Formula; Space group; Case; Functional; Remark; Result
BaSr2Hg4; Immm; -4.5% biaxial strain in the (001) plane, other dimensions held; HSE06; -; calculated energy gap 0.00 eV
AlFeO3; R3c; -; PBEsol+DMFT; not the ground state; calculated energy gap 4.63 eV
CsH3Sr; Pm-3m, No. 221; ε_[001] = +2%, uniaxial; HSE06@PBE; -; calculated E_g (direct) 3.793 eV
Fe4NbRh; F-43m, No. 216; collinear uudd ordering; LDA; -; "density of electronic states g(E) within roughly 0.2 eV on either side of the Fermi level 1.936 states/eV per atom; max. atomic spin moment m_s 1.140 Bohr magnetons; energy relative to the FM-initialized state 113.1 meV per Fe atom"
URh2Ge2; Fmmm; -; r2SCAN; -; cell volume per atom 17.7 A^3/atom
NbNi; Pmma, No. 51; uniaxial [001] strain of +2.4%, laterally clamped; TM; -; "density of electronic states g(E) within roughly 0.2 eV on either side of the Fermi level 1.100 states/eV per atom; average electron speed at the Fermi level 2.908 10⁵ m/s"
Sc4AlC2Pb; P-6m2; -; PET-OMAD-S (machine-learned potential); -; softest optical mode frequency at q = 0 (negative if unstable) 42.22 cm-1
AlYZn2; P63/mmc, No. 194; -; PBEsol; -; cell volume per atom 18.4 A^3/atom
Be2Hg3S5; R3m, No. 160; uniaxial [0001] strain of -3%, laterally clamped; HSE06; -; calculated energy gap 1.25 eV
BeMgP4Si2; I-4, No. 82; -; r2SCAN; -; enthalpy of formation -0.44 eV/atom
Pb2I3Br; P-3m1; -; optB88-vdW; -; enthalpy of formation -0.91 eV/atom
Bi2FeO6Pb; R3, No. 146; R3 site ordering, fraction of unlike pairs = 29%; r2SCAN; -; enthalpy of formation -1.27 eV/atom
Hf2WAl2Ga; C2/m; +4.5% shear strain between [001] and [010]; HISS+SOC; -; "density of electronic states g(E) within roughly 0.2 eV on either side of the Fermi level 0.422 states/eV per atom; E_strained − E_unstrained 11.56 meV per atom; tangential stress 4.793 GPa"
LiLa2AuO2Te2; P-4m2; -; MACE-MPA-0+D3(BJ) (machine-learned potential); -; "C44 20.27 GPa; polycrystalline Poisson's ratio ν (Hill average) 0.332; polycrystalline longitudinal sound velocity 3.659 km s⁻¹; polycrystalline transverse sound velocity 1.833 km s⁻¹; Debye characteristic temperature from elastic data 222.4 K"
C10H24P2O4; C2/m, No. 12; ε_[001] = -1%, uniaxial; r2SCAN+D3(BJ); -; "E_strained − E_unstrained 0.221 meV per atom; longitudinal stress in uniaxial tension (+) or compression (−) 0.003 GPa"
Co4IrTa; F-43m, No. 216; -0.75% (001) biaxial strain; r2SCAN; -; total magnetic moment per atom 1.24 Bohr magnetons per atom